Calculated properties

Task: estimate the HSE (33% exact exchange) defect energies in mass action result for ZnTe, doped with 10^18.25 cm⁻³ P, grown at 550 °C with anion share 0.6 (remark: an upper limit).
Answer: log10 of the compensating charge concentration in cm⁻³ 12

Q: What does our DFT code (r²SCAN) give for ZnTe (dopant: As, doping density: 10^18.35/cm³, growth: 950 °C at anion share 0.42) (remark: an upper limit)?
A: The log10 of the compensating charge concentration in cm⁻³ is 12.

Task: estimate the VASP (PBEsol) result for SnO (dopant: Li, doping density: 10^19.15/cm³, growth: 540 °C at anion share 1) (remark: an upper limit).
Answer: log10 of the compensating charge concentration in cm⁻³ 12

Q: What does VASP (PBEsol) give for arsenic-doped WS2 with a dopant concentration of 10^17.1 cm⁻³, annealed at 425 °C after growth at 600 °C, an anion share of 0.3 and a hydrogen partial pressure of 10^−3.5 bar (remark: hydrogen from H2 or its compound with the anion, whichever gives it the lower chemical potential; an upper limit)?
A: The log10 of the compensating charge concentration in cm⁻³ is 12.

Task: estimate the VASP (PBEsol with hybrid band edges) result for beryllium-doped BAs with a dopant concentration of 10^18.84 cm⁻³, annealed at 900 °C after growth at 900 °C, an anion share of 0.15 and a hydrogen partial pressure of 10^−3 bar (remark: an upper limit).
Answer: log10 of the compensating charge concentration in cm⁻³ 12

Task: estimate the VASP (PBEsol) result for gallium-doped germanium with a dopant concentration of 10^18.8 cm⁻³, grown at 900 °C under a hydrogen partial pressure of 10^−2.5 bar (remark: an upper limit).
Answer: log10 of the compensating charge concentration in cm⁻³ 12

Task: estimate the VASP (PBEsol) result for WS2 (dopant: Nb, doping density: 10^20.7/cm³, growth: 1100 °C at anion share 0.9) (remark: an upper limit).
Answer: log10 of the compensating charge concentration in cm⁻³ 12

Task: estimate the VASP (PBEsol with hybrid band edges) result for GaAs, doped with 10^17 cm⁻³ Zn, grown at 475 °C with anion share 0.33 and 10^−1 bar of hydrogen, annealed at 475 °C (remark: an upper limit).
Answer: log10 of the compensating charge concentration in cm⁻³ 12